crystal	space group	case	functional	remark	result
monoclinic Sb₆S₄Te₅	Cm	-	HSE06+D3(BJ)	-	theoretical lowest direct bandgap 0.774 eV
monoclinic NaAlSe₂	C2/m	-	HISS	-	theoretical lowest direct bandgap 4.041 eV
orthorhombic TlPbBr₃	Cmcm	(110) surface plane, 12.4 Å film	HISS+SOC	-	theoretical lowest direct bandgap 3.271 eV
barite (BaSO₄)	-	(001) surface plane, 10.7 Å film	GGA-PBEsol	-	theoretical lowest direct bandgap 5.437 eV
trigonal Ga₂PSb	P3m1	(112̄0) surface plane, 8.1 Å film	HSE12+SOC	-	theoretical lowest direct bandgap 1.970 eV
tetragonal PtTe	P4₂/mmc	(101) surface plane, 13.6 Å film	HISS+SOC	-	theoretical lowest direct bandgap 1.186 eV
ZrTi2SnSe8	P2/m	sheet, 1 layer	r²SCAN+D3(BJ)	doubtful: the gap is so narrow that the bands may be crossed or inverted	theoretical lowest direct bandgap 0.368 eV
In2SeS	P2/m	-	r²SCAN	-	theoretical lowest direct bandgap 1.687 eV
tetragonal Hg₂SeTe	I4̄2d	(110) surface plane, 6.7 Å film	HSE	-	theoretical lowest direct bandgap 1.370 eV
CdZn2O3	Cc	(010) surface, 10.1 Å film	HSE	-	theoretical lowest direct bandgap 2.107 eV
monoclinic FrAsSe₃	P2₁	-	r²SCAN	-	theoretical lowest direct bandgap 1.713 eV
monoclinic RaCoN₃	C2/m	-	r²SCAN	doubtful: the gap is so narrow that the bands may be crossed or inverted	theoretical lowest direct bandgap 0.096 eV
monoclinic K₂ZrF₆	C2/c	(010) surface plane, 11.4 Å film	HSE	-	theoretical lowest direct bandgap 7.944 eV
CaAuBiSe3	P21/m	(010) surface, 4.0 Å film	r²SCAN	-	theoretical lowest direct bandgap 1.614 eV
rhombohedral InAl₄As₄Sb	R3m	-	HISS	-	theoretical lowest direct bandgap 1.688 eV; m_h* (harmonic average over directions) 0.272 m0
orthorhombic AgPSe	Pnma	-	HISS+SOC	doubtful	theoretical lowest direct bandgap 0.399 eV